Relaxed structures from a DFT study of these cases:
- an O vacancy with added N near the interface of orthorhombic HfO2(100) on amorphous SiO2
- an O vacancy near the interface of orthorhombic HfO2(100) on amorphous SiO2

They can include metastable forms and reference structures, such as a clean host or a free molecule. Learned potentials proposed many of the starting structures, and made any amorphous part.

A periodic cell (Hf50NO173Si37, charge +3), relaxed in r2SCAN:
261
Lattice="11.2608 0 0 0.0512 11.2991 0 0 0 25.829" pbc="T T T"
O 9.626 7.954 -0.001
O 11.16 10.219 0.026
O 6.707 1.044 0.138
O 2.843 6.003 0.172
O 4.921 7.64 0.198
O 9.266 1.859 0.293
O 0.306 6.722 0.335
O 7.223 8.814 0.264
O 2.445 10.899 0.387
O 4.838 4.089 0.454
Hf 2.429 1.812 0.912
Hf 9.076 4.067 0.924
Hf 1.071 4.908 0.902
Hf 3.534 9.259 1.045
Hf 4.615 5.861 1.231
Hf 11.249 8.553 1.153
Hf 6.811 10.657 1.238
Hf 5.894 2.742 1.347
Hf 10.437 0.58 1.42
Hf 8.194 7.348 1.382
O 4.237 1.538 1.79
O 10.868 3.639 1.841
O 8.766 10.657 1.756
O 6.547 6.135 1.869
O 1.842 8.387 1.894
O 7.697 3.272 2.421
O 2.039 3.362 2.426
O 5.338 10.026 2.41
O 0.961 1.053 2.473
O 9.905 7.86 2.536
O 8.869 5.543 2.564
O 4.162 7.857 2.62
O 6.497 0.971 2.727
O 3.294 5.535 2.672
O 11.011 10.152 2.679
O 0.75 6.049 2.954
O 7.494 8.575 3.005
O 9.788 1.563 3.14
O 5.327 3.874 3.083
O 3.027 10.626 3.059
Hf 4.61 0.468 3.579
Hf 0.289 2.789 3.584
Hf 7.04 5.039 3.603
Hf 2.424 7.256 3.565
Hf 9.248 9.614 3.677
Hf 5.634 8.519 3.923
Hf 7.946 1.754 3.999
Hf 3.439 4.001 3.974
Hf 10.279 6.233 3.969
Hf 1.268 10.795 3.971
O 3.479 1.893 4.482
O 10.311 4.16 4.525
O 5.813 6.447 4.47
O 1.25 8.695 4.502
O 8.087 10.998 4.549
O 9.548 8.027 5.027
O 5.055 10.273 5.03
O 0.514 1.245 5.08
O 7.302 3.499 5.063
O 2.749 5.755 5.098
O 1.676 3.49 5.196
O 8.436 5.758 5.176
O 3.93 8.007 5.221
O 6.167 1.236 5.304
O 10.675 10.294 5.288
O 4.664 4.184 5.728
O 0.155 6.446 5.737
O 6.924 8.743 5.688
O 9.134 1.942 5.819
O 2.432 10.982 5.767
Hf 2.31 1.744 6.244
Hf 9.091 4.017 6.227
Hf 4.58 6.271 6.201
Hf 0.092 8.54 6.227
Hf 6.849 10.792 6.242
Hf 8.104 7.349 6.519
Hf 10.348 0.555 6.626
Hf 5.865 2.81 6.599
Hf 1.384 5.062 6.589
Hf 3.652 9.584 6.564
O 6.411 6.156 7.099
O 1.93 8.426 7.104
O 4.14 1.659 7.176
O 10.898 3.882 7.192
O 8.648 10.727 7.218
O 3.174 5.58 7.646
O 9.869 7.889 7.606
O 0.859 1.076 7.717
O 7.648 3.366 7.724
O 5.413 10.137 7.66
O 2.009 3.323 7.846
O 8.773 5.6 7.779
O 4.299 7.881 7.816
O 11.028 10.123 7.885
O 6.523 1.083 7.955
O 7.519 8.45 8.326
O 5.306 3.881 8.396
O 0.793 6.173 8.353
O 3.08 10.658 8.403
O 9.754 1.638 8.576
Hf 6.945 5.162 8.842
Hf 2.527 7.368 8.792
Hf 4.731 0.553 8.894
Hf 0.2 2.822 8.882
Hf 9.21 9.612 8.854
Hf 10.177 6.308 9.082
Hf 3.484 3.979 9.177
Hf 5.697 8.599 9.227
Hf 1.258 10.771 9.215
Hf 7.835 1.932 9.306
O 5.677 6.506 9.687
O 1.285 8.708 9.659
O 3.533 1.904 9.831
O 10.333 4.267 9.853
O 9.599 8.021 10.146
O 8.309 11.186 10.092
O 2.748 5.746 10.155
O 8.392 5.881 10.341
O 5.191 10.361 10.307
O 0.539 1.226 10.388
O 7.207 3.693 10.416
O 1.68 3.435 10.461
O 3.894 8.093 10.509
O 10.747 10.225 10.466
O 6.141 1.371 10.582
O 7.069 8.929 10.872
O 4.545 4.207 11.041
O 11.28 6.458 11.019
O 2.479 10.941 11.098
O 8.946 2.205 11.199
Hf 10.015 0.58 11.372
Hf 4.451 6.304 11.413
Hf 0.147 8.461 11.375
Hf 2.384 1.639 11.486
Hf 8.989 4.254 11.499
Hf 1.303 5.085 11.52
Hf 6.753 10.885 11.569
Hf 8.198 7.486 11.726
Hf 5.888 3.015 12.113
O 6.366 6.333 12.129
Hf 3.468 9.472 12.192
O 1.824 8.375 12.264
O 10.897 3.842 12.389
O 3.969 1.474 12.734
O 2.71 5.995 12.68
O 9.785 8.354 12.733
O 9.015 10.771 12.761
O 8.841 5.82 12.95
O 5.188 10.46 13.033
O 6.438 1.219 13.123
N 11.189 0.818 13.235
O 1.133 1.055 13.235
O 1.985 3.507 13.23
O 7.497 3.848 13.188
O 4.585 7.674 13.167
O 7.249 8.32 13.398
Si 6.107 7.227 13.538
O 4.725 3.783 13.619
Si 5.014 0.647 13.73
Si 0.413 3.883 13.802
Si 9.703 9.643 13.765
O 0.619 5.499 13.97
O 0.084 9.713 14.001
O 2.723 10.061 13.976
Si 7.868 5.178 14.139
Si 2.097 6.243 14.211
Si 3.317 3.769 14.358
O 6.567 6.074 14.608
Si 1.539 9.291 14.741
O 1.831 7.674 14.792
O 11.103 2.941 14.883
O 2.972 5.199 15.074
O 8.904 9.597 15.136
O 4.821 0.879 15.318
O 2.934 2.583 15.382
O 8.79 5.037 15.448
O 0.299 0.492 15.972
Si 11.001 1.966 16.179
Si 4.13 2.007 16.322
O 1.44 9.578 16.328
O 9.571 7.429 16.378
O 9.428 1.847 16.489
O 5.033 3.353 16.521
Si 9.076 8.962 16.628
Si 9.41 5.857 16.735
O 10.797 5.109 17.105
Si 0.421 10.586 17.062
O 0.559 2.728 17.336
O 7.454 3.291 17.299
O 10.252 9.839 17.322
O 7.663 9.047 17.431
O 3.672 1.506 17.789
Si 8.629 2.336 17.809
Si 5.994 3.751 17.773
O 8.557 5.737 18.072
Si 11.054 3.889 18.169
O 6.032 5.31 18.22
O 0.932 11.226 18.448
O 8.001 1.062 18.556
O 9.677 3.202 18.705
Si 7 8.936 18.936
O 5.537 2.826 19.008
Si 7.314 5.908 19.067
O 5.38 9.036 19.156
Si 4.232 1.917 19.291
O 0.724 4.336 19.367
O 7.315 7.455 19.477
O 1.262 6.92 19.688
O 7.702 10.073 19.837
O 9.971 0.045 19.91
Si 8.391 0.202 19.87
Si 0.293 10.933 19.916
O 4.685 0.586 20.059
O 0.415 9.348 20.088
O 3.272 2.721 20.337
O 7.498 5.057 20.42
Si 1.19 5.463 20.39
O 2.991 8.819 20.401
Si 1.478 8.261 20.575
Si 4.601 8.807 20.583
O 2.661 5.162 20.953
O 0.967 0.449 21.091
O 7.99 1.044 21.163
O 5.104 4.361 21.188
O 5.064 7.441 21.324
Si 3.584 3.936 21.404
Si 4.681 0.218 21.646
O 5.049 9.945 21.649
Si 6.596 4.646 21.698
O 0.175 5.514 21.652
O 1.046 7.941 22.112
O 3.258 0.482 22.308
O 7.231 3.318 22.338
Si 7.239 1.715 22.387
Si 1.683 0.668 22.505
O 5.747 1.105 22.472
O 6.481 5.825 22.805
Si 0.421 6.612 22.815
Si 5.409 7.037 22.851
O 3.394 3.665 23.001
O 1.386 2.135 23.128
O 1.252 10.883 23.631
O 8.08 1.369 23.74
O 4.057 6.67 23.652
O 10.316 6.739 23.66
O 6.118 8.252 23.692
O 1.568 6.183 23.862
Si 2.528 2.831 24.081
Si 2.783 6.93 24.636
O 3.328 1.719 24.931
Si 7.903 1.881 25.23
Si 10.12 6.398 25.236
O 2.603 8.458 25.155
Si 5.854 8.677 25.201
Si 1.151 11.055 25.212
O 1.888 3.551 25.457
O 10.622 4.736 25.484
O 7.41 3.38 25.615
O 5.185 10.094 25.624
O 0.598 1.219 25.766
O 8.585 5.85 25.8

A periodic cell (Hf50NO173Si37, charge +4, net moment 1 μB), relaxed in r2SCAN:
261
Lattice="11.2608 0 0 0.0512 11.2991 0 0 0 25.829" pbc="T T T"
O 11.15 10.232 0.032
O 6.706 1.053 0.125
O 2.832 6.008 0.163
O 4.913 7.652 0.185
O 9.264 1.864 0.282
O 0.297 6.724 0.322
O 7.218 8.822 0.253
O 4.839 4.098 0.447
O 2.442 10.905 0.385
Hf 2.433 1.82 0.899
Hf 9.073 4.072 0.907
Hf 1.065 4.91 0.878
Hf 3.53 9.259 1.017
Hf 11.245 8.556 1.138
Hf 4.61 5.872 1.21
Hf 6.808 10.666 1.22
Hf 5.899 2.749 1.332
Hf 10.435 0.59 1.412
Hf 8.191 7.358 1.366
O 4.241 1.55 1.782
O 10.864 3.652 1.835
O 8.762 10.666 1.754
O 6.54 6.149 1.862
O 1.838 8.399 1.887
O 7.697 3.288 2.412
O 2.041 3.379 2.417
O 5.338 10.045 2.4
O 0.958 1.068 2.47
O 9.901 7.873 2.525
O 8.866 5.557 2.558
O 4.161 7.878 2.612
O 6.504 0.983 2.719
O 3.306 5.555 2.669
O 11.011 10.162 2.677
O 0.752 6.066 2.953
O 7.493 8.586 3
O 9.788 1.578 3.136
O 5.331 3.88 3.081
O 3.026 10.644 3.064
Hf 2.422 7.272 3.548
Hf 4.61 0.485 3.564
Hf 0.29 2.806 3.568
Hf 7.037 5.056 3.586
Hf 9.245 9.628 3.661
Hf 5.633 8.541 3.907
Hf 7.947 1.773 3.984
Hf 3.442 4.016 3.958
Hf 10.277 6.249 3.953
Hf 1.268 10.813 3.96
O 3.476 1.91 4.474
O 10.311 4.178 4.519
O 5.815 6.466 4.469
O 1.258 8.711 4.503
O 8.1 11.018 4.555
O 9.555 8.044 5.021
O 5.061 10.293 5.021
O 0.515 1.266 5.077
O 7.309 3.521 5.06
O 2.753 5.776 5.098
O 1.675 3.515 5.188
O 8.433 5.781 5.172
O 3.935 8.029 5.22
O 6.171 1.26 5.298
O 10.675 10.312 5.292
O 4.67 4.206 5.724
O 0.149 6.463 5.741
O 6.932 8.765 5.685
O 9.136 1.965 5.821
O 2.429 11.003 5.768
Hf 2.307 1.768 6.223
Hf 9.099 4.042 6.21
Hf 4.588 6.29 6.182
Hf 0.098 8.556 6.211
Hf 6.859 10.813 6.226
Hf 8.111 7.372 6.506
Hf 3.649 9.603 6.547
Hf 10.351 0.577 6.613
Hf 5.884 2.84 6.58
Hf 1.389 5.087 6.575
O 6.411 6.191 7.106
O 1.928 8.446 7.112
O 4.152 1.685 7.15
O 10.904 3.907 7.185
O 8.649 10.753 7.248
O 9.87 7.927 7.614
O 5.408 10.161 7.638
O 0.856 1.107 7.711
O 7.66 3.397 7.73
O 3.179 5.608 7.654
O 2.025 3.347 7.836
O 8.778 5.631 7.774
O 4.293 7.908 7.823
O 6.559 1.099 7.942
O 11.044 10.145 7.89
O 7.523 8.477 8.335
O 5.314 3.9 8.393
O 0.797 6.197 8.365
O 3.073 10.694 8.409
O 9.761 1.653 8.584
Hf 4.739 0.592 8.821
Hf 6.952 5.193 8.835
Hf 2.525 7.394 8.79
Hf 0.205 2.856 8.864
Hf 9.235 9.626 8.85
Hf 10.173 6.33 9.079
Hf 3.488 4.039 9.152
Hf 5.697 8.6 9.207
Hf 1.253 10.805 9.207
Hf 7.86 1.976 9.3
O 5.658 6.515 9.69
O 1.309 8.742 9.684
O 3.535 1.925 9.803
O 10.324 4.294 9.837
O 2.755 5.786 10.178
O 9.611 8.049 10.158
O 5.155 10.389 10.242
O 8.388 5.93 10.349
O 8.392 11.221 10.258
O 0.559 1.272 10.38
O 1.689 3.489 10.436
O 7.231 3.721 10.408
O 6.125 1.409 10.522
O 10.77 10.265 10.47
O 3.904 8.113 10.554
O 7.052 8.965 10.87
O 4.547 4.209 11.048
O 11.262 6.467 11.046
O 8.978 2.25 11.209
O 2.442 10.957 11.207
Hf 10.046 0.617 11.389
Hf 2.438 1.71 11.427
Hf 4.461 6.313 11.429
Hf 0.145 8.475 11.358
Hf 9.008 4.302 11.493
Hf 1.312 5.114 11.533
Hf 6.62 10.907 11.487
Hf 8.21 7.548 11.762
Hf 5.93 3.034 12.083
O 6.381 6.365 12.13
O 1.78 8.337 12.33
Hf 3.43 9.41 12.258
O 10.926 3.862 12.372
O 2.712 5.952 12.744
O 9.767 8.577 12.7
O 3.935 1.436 12.753
N 0.933 0.758 12.983
O 8.863 5.876 12.964
O 5.167 10.453 13.005
O 6.434 1.202 13.062
O 9.63 11.087 13.101
O 2.012 3.404 13.207
O 7.523 3.88 13.156
O 4.581 7.657 13.188
O 7.24 8.35 13.414
O 4.767 3.704 13.616
Si 6.114 7.239 13.55
Si 5.026 0.637 13.722
Si 0.437 3.784 13.788
Si 9.905 9.695 13.921
O 1.409 0.481 13.983
Si 7.883 5.193 14.134
O 0.658 5.373 14.095
O 2.823 9.857 14.132
Si 3.358 3.65 14.35
Si 2.141 6.118 14.306
O 0.2 9.453 14.297
O 6.58 6.081 14.608
O 11.122 2.658 14.701
O 1.953 7.514 14.995
Si 1.659 9.116 14.974
O 3.037 5.054 15.105
O 8.925 9.609 15.17
O 4.88 0.837 15.317
O 2.956 2.456 15.358
O 8.787 4.979 15.44
O 0.123 0.376 16.01
Si 10.93 1.9 16.142
Si 4.155 1.938 16.338
O 9.51 7.379 16.338
O 9.356 1.903 16.416
O 5.015 3.311 16.531
O 1.554 9.574 16.518
Si 9.054 8.914 16.644
Si 9.383 5.817 16.732
O 10.785 5.089 17.085
Si 0.395 10.517 17.144
O 0.536 2.72 17.216
O 7.428 3.279 17.333
O 7.639 9.022 17.431
O 10.271 9.696 17.382
O 3.682 1.438 17.797
Si 8.61 2.317 17.796
Si 5.964 3.732 17.791
Si 11.057 3.854 18.124
O 8.539 5.696 18.072
O 6.006 5.292 18.23
O 8.045 1.001 18.514
O 0.83 11.29 18.483
O 9.697 3.149 18.676
Si 6.971 8.908 18.936
O 5.517 2.795 19.017
Si 7.298 5.881 19.073
O 5.353 8.997 19.145
Si 4.222 1.876 19.305
O 0.736 4.289 19.321
O 7.309 7.43 19.474
O 1.219 6.885 19.656
O 7.645 10.059 19.838
Si 8.352 0.177 19.875
Si 0.249 10.921 19.96
O 9.969 11.274 20.021
O 4.688 0.558 20.081
O 0.426 9.336 20.051
O 3.255 2.691 20.334
O 7.485 5.029 20.425
Si 1.17 5.426 20.357
O 2.974 8.762 20.377
Si 1.458 8.224 20.544
Si 4.579 8.768 20.574
O 2.644 5.142 20.918
O 0.943 0.44 21.112
O 7.907 1.077 21.113
O 5.085 4.356 21.166
O 5.058 7.408 21.314
Si 3.568 3.923 21.385
O 0.165 5.47 21.63
Si 4.667 0.179 21.665
Si 6.57 4.629 21.701
O 5.009 9.903 21.652
O 1.017 7.909 22.078
O 3.243 0.466 22.315
Si 7.204 1.699 22.388
O 7.175 3.3 22.362
Si 1.672 0.659 22.516
O 5.733 1.047 22.512
O 6.461 5.806 22.811
Si 0.404 6.579 22.787
Si 5.4 7.026 22.846
O 3.382 3.666 22.985
O 1.378 2.128 23.135
O 4.044 6.675 23.648
O 10.302 6.719 23.638
O 1.24 10.873 23.638
O 8.084 1.359 23.723
O 6.117 8.242 23.68
O 1.552 6.174 23.848
Si 2.526 2.832 24.069
Si 2.763 6.929 24.619
O 3.332 1.728 24.926
O 2.583 8.457 25.146
Si 7.906 1.883 25.21
Si 10.112 6.4 25.218
Si 5.853 8.682 25.183
Si 1.144 11.06 25.214
O 1.886 3.554 25.446
O 10.615 4.737 25.469
O 7.411 3.382 25.6
O 5.182 10.1 25.607
O 0.597 1.227 25.766
O 8.58 5.856 25.793
O 9.623 7.959 25.81

A periodic cell (Hf50NO173Si37, charge +4, net moment 1 μB), relaxed in r2SCAN:
261
Lattice="11.2608 0 0 0.0512 11.2991 0 0 0 25.829" pbc="T T T"
O 11.152 10.226 0.029
O 6.703 1.046 0.135
O 2.831 6.006 0.161
O 4.915 7.648 0.187
O 9.262 1.859 0.29
O 0.297 6.72 0.323
O 7.218 8.817 0.257
O 2.441 10.902 0.386
O 4.832 4.088 0.455
Hf 2.432 1.815 0.899
Hf 9.073 4.065 0.911
Hf 1.064 4.906 0.882
Hf 3.528 9.256 1.022
Hf 11.243 8.551 1.138
Hf 4.608 5.868 1.209
Hf 6.806 10.658 1.228
Hf 5.895 2.741 1.34
Hf 10.434 0.582 1.415
Hf 8.189 7.349 1.367
O 4.236 1.54 1.788
O 10.863 3.644 1.839
O 8.762 10.659 1.756
O 6.539 6.136 1.863
O 1.836 8.391 1.887
O 7.697 3.276 2.418
O 2.039 3.367 2.421
O 5.335 10.036 2.406
O 0.957 1.058 2.476
O 9.9 7.863 2.525
O 8.865 5.545 2.558
O 4.16 7.866 2.609
O 6.5 0.974 2.725
O 3.305 5.543 2.668
O 11.009 10.153 2.678
O 0.75 6.054 2.951
O 7.49 8.578 2.998
O 9.787 1.567 3.143
O 5.329 3.864 3.09
O 3.023 10.632 3.069
Hf 2.421 7.262 3.547
Hf 4.607 0.475 3.569
Hf 0.288 2.794 3.572
Hf 7.036 5.042 3.589
Hf 9.243 9.617 3.661
Hf 5.629 8.529 3.908
Hf 7.945 1.76 3.989
Hf 3.438 4.003 3.96
Hf 10.276 6.237 3.953
Hf 1.264 10.802 3.965
O 3.474 1.896 4.486
O 10.312 4.164 4.527
O 5.812 6.454 4.467
O 1.25 8.699 4.5
O 8.093 11.004 4.553
O 9.551 8.03 5.018
O 5.055 10.281 5.028
O 0.511 1.254 5.093
O 7.306 3.505 5.065
O 2.748 5.761 5.095
O 1.673 3.498 5.192
O 8.431 5.763 5.168
O 3.928 8.016 5.213
O 6.166 1.244 5.302
O 10.67 10.301 5.293
O 4.664 4.19 5.727
O 0.146 6.447 5.738
O 6.926 8.752 5.681
O 9.132 1.946 5.832
O 2.422 10.99 5.773
Hf 2.307 1.753 6.233
Hf 9.095 4.025 6.214
Hf 4.583 6.277 6.179
Hf 0.093 8.543 6.211
Hf 6.855 10.798 6.225
Hf 8.104 7.354 6.499
Hf 3.647 9.591 6.547
Hf 10.352 0.56 6.623
Hf 5.875 2.822 6.584
Hf 1.383 5.069 6.573
O 6.406 6.168 7.1
O 1.926 8.43 7.102
O 4.147 1.664 7.168
O 10.896 3.889 7.203
O 8.645 10.738 7.24
O 3.174 5.593 7.645
O 9.865 7.905 7.604
O 0.857 1.089 7.744
O 7.654 3.38 7.733
O 5.412 10.145 7.651
O 2.016 3.332 7.84
O 8.772 5.61 7.771
O 4.293 7.893 7.812
O 6.547 1.087 7.949
O 11.036 10.129 7.893
O 7.518 8.45 8.314
O 5.31 3.888 8.392
O 0.793 6.183 8.355
O 3.074 10.67 8.403
O 9.761 1.639 8.611
Hf 4.74 0.562 8.845
Hf 6.943 5.177 8.832
Hf 2.522 7.381 8.779
Hf 9.221 9.602 8.838
Hf 0.196 2.838 8.882
Hf 3.484 4.026 9.146
Hf 10.174 6.303 9.07
Hf 5.697 8.592 9.201
Hf 1.257 10.79 9.218
Hf 7.84 1.965 9.307
O 5.655 6.509 9.685
O 1.303 8.728 9.671
O 3.548 1.921 9.809
O 10.324 4.277 9.856
O 9.608 8.021 10.139
O 2.748 5.771 10.162
O 8.377 11.222 10.191
O 8.38 5.903 10.34
O 5.161 10.362 10.283
O 1.693 3.458 10.44
O 7.205 3.706 10.418
O 0.54 1.255 10.472
O 6.134 1.373 10.543
O 3.888 8.107 10.529
O 10.764 10.239 10.475
O 7.095 8.973 10.822
O 4.534 4.213 11.042
O 11.278 6.456 11.025
O 2.499 10.974 11.117
O 8.958 2.24 11.228
Hf 9.975 0.581 11.367
Hf 2.458 1.688 11.427
Hf 4.446 6.312 11.421
Hf 0.138 8.454 11.351
Hf 8.982 4.287 11.508
Hf 1.308 5.091 11.519
Hf 6.666 10.89 11.524
Hf 8.197 7.523 11.719
Hf 5.886 3.026 12.106
O 6.36 6.391 12.123
Hf 3.442 9.456 12.186
O 1.787 8.399 12.306
O 10.904 3.893 12.396
O 4.054 1.547 12.687
O 2.694 5.993 12.709
O 9.771 8.449 12.705
O 9.293 10.926 12.942
O 8.836 5.871 12.955
O 5.134 10.487 13.012
O 6.482 1.198 13.093
O 1.986 3.47 13.227
O 7.483 3.895 13.178
O 4.566 7.711 13.17
O 0.343 0.624 13.259
O 7.218 8.408 13.349
N 1.476 0.774 13.459
Si 6.101 7.291 13.528
O 4.748 3.808 13.621
Si 5.048 0.675 13.715
Si 0.415 3.87 13.815
Si 9.766 9.639 13.855
O 2.656 10.104 14.004
Si 7.856 5.22 14.138
O 0.636 5.468 14.077
O 0.096 9.567 14.211
Si 2.121 6.213 14.263
Si 3.343 3.748 14.36
O 6.576 6.15 14.6
O 11.11 2.786 14.773
O 1.95 7.651 14.866
Si 1.575 9.242 14.861
O 3.006 5.161 15.096
O 8.858 9.565 15.156
O 4.851 0.885 15.3
O 2.955 2.545 15.362
O 8.766 5.033 15.446
O 0.261 0.449 15.953
Si 10.987 1.938 16.166
Si 4.15 1.993 16.328
O 9.559 7.408 16.383
O 1.52 9.589 16.435
O 9.416 1.85 16.465
O 5.039 3.346 16.524
Si 9.062 8.937 16.648
Si 9.395 5.84 16.744
O 10.786 5.084 17.079
Si 0.417 10.575 17.092
O 0.57 2.736 17.27
O 7.458 3.277 17.312
O 10.263 9.8 17.316
O 7.659 9.03 17.456
O 3.683 1.482 17.784
Si 8.631 2.314 17.807
Si 5.998 3.741 17.785
Si 11.063 3.872 18.146
O 8.563 5.715 18.091
O 6.038 5.298 18.232
O 0.811 0 18.455
O 8.023 1.023 18.537
O 9.701 3.163 18.692
O 5.54 2.804 19.009
Si 6.986 8.916 18.957
Si 7.318 5.892 19.087
O 5.365 9.006 19.154
Si 4.234 1.898 19.295
O 0.738 4.317 19.339
O 7.319 7.439 19.496
O 1.246 6.903 19.665
Si 8.366 0.187 19.881
O 7.661 10.068 19.858
Si 0.268 10.934 19.929
O 0.434 9.347 20.025
O 9.989 11.296 19.972
O 4.684 0.569 20.064
O 3.27 2.71 20.328
O 7.502 5.035 20.436
Si 1.185 5.447 20.371
O 2.981 8.791 20.395
Si 1.464 8.246 20.547
Si 4.587 8.784 20.582
O 2.656 5.154 20.936
O 0.951 0.44 21.099
O 7.95 1.073 21.139
O 5.1 4.357 21.176
O 5.058 7.42 21.321
Si 3.581 3.931 21.391
O 0.17 5.495 21.633
O 5.029 9.923 21.65
Si 4.672 0.196 21.651
Si 6.586 4.635 21.71
O 1.004 7.94 22.079
O 3.248 0.471 22.307
Si 7.218 1.706 22.392
O 7.2 3.309 22.369
Si 1.676 0.661 22.507
O 5.737 1.075 22.488
O 6.47 5.814 22.815
Si 0.402 6.604 22.79
Si 5.404 7.03 22.849
O 3.39 3.664 22.989
O 1.381 2.13 23.129
O 10.3 6.726 23.643
O 1.244 10.877 23.634
O 8.078 1.354 23.735
O 4.05 6.671 23.653
O 6.117 8.249 23.683
O 1.554 6.193 23.842
Si 2.527 2.83 24.069
Si 2.767 6.932 24.62
O 3.331 1.723 24.927
O 2.589 8.459 25.148
Si 7.901 1.877 25.221
Si 10.112 6.396 25.22
Si 5.853 8.681 25.187
Si 1.144 11.057 25.211
O 1.885 3.551 25.446
O 10.615 4.732 25.472
O 7.407 3.377 25.609
O 5.182 10.098 25.615
O 0.596 1.223 25.768
O 8.579 5.849 25.794
O 9.62 7.954 25.814
